Computed values

| Crystal | Space group | Theory | Remark | Formation energy [eV per atom] |
|---|---|---|---|---|
| MgAgHgSn | F-43m | GGA-PBE | doubtful: it includes the strain energy of another functional's geometry | 0.07 |